| Crystal | Symmetry | System | Functional | Remark | Result |
|---|---|---|---|---|---|
| W2S3Se | Pmn21 | sheet, 2 layers | HSE06 | - | theoretical E_g (direct) 1.952 eV |
| Ag2GeWSe6 | R3 | neutral Ag vacancy (site 2 of 2), 30-atom cell | PBEsol | - | average displacement of first-nearest-neighbor atoms away from the defect site -0.099 Å; max. displacement of host atoms 0.150 Å |
| (10-10)-oriented epsilon-TaN surface | P-62m, No. 189 | t_film = 16.5 Å | PBE | doubtful: it includes the strain energy of another functional's geometry | specific surface energy 2.9 J m⁻² |
| orthorhombic Sc2YSb3 | Immm, No. 71 | - | PBE | - | formation energy per atom -1.0 eV per atom |
| rhombohedral Al2YLaO6 | R32, No. 155 | - | MACE-MPA-0 (machine-learned potential) | - | V/N 11 Å³ per atom |
| ilmenite-type LiTaO3 | R-3 | (0001) surface, 19.3 Å film | PBE | - | ionization energy 6.7 eV |
| W3MoS8 | P-6m2 | Bi substituting for S (site 1 of 4), 1 in 24 | r2SCANh | doubtful | net spin magnetic moment per cell 1 μ_B |
| hexagonal NbMoN2 | P-6m2, No. 187 | neutral Mo vacancy, supercell of 36 atoms | PBE | doubtful | near-Fermi-level density of states (DOS, window half-width ≈ 0.4 eV) 0.329 states/eV per atom |